Simulation summary

CaBi3Ru4O14 in C2 | r2SCAN | atomic volume: 12.4 Å³/atom